Formula, System, Theory, Remark, "IR intensity increase ΔI per cell, as one line of the same peak height [km/mol]"
amorphous SiO2 with a surface OH density of 4.1 nm⁻², "gain peak (mostly the antisymmetric deformation of CH3 bonded to Si) in the infrared difference spectrum (after less before, reacting groups only, field normal to the surface, 20 cm-1 line width) of the step O-H* + SiMe3(NMe2) → O-SiMe2(NMe2)* + CH4, cell area 1.5 nm²", r²SCAN+rVV10, "not checked against measurements; one small patch, and a learned potential made the glass; noisy force constants; the product may have lower forms", 8.8
otherwise H-terminated Si(111), "gain peak (mostly the Si-H stretch of SiH bonded to three Si) in the infrared difference spectrum (after less before, reacting groups only, field normal to the surface, 20 cm-1 line width) of the step PH3(g) → PH2* + H* (at two neighbouring top atoms (bare Si and bare Si)), cell area 1.2 nm²", r²SCAN+rVV10, "not checked against measurements; this method's intensities are noisy on Si and Ge, and weak ones by twofold or more; the product may have lower forms", 10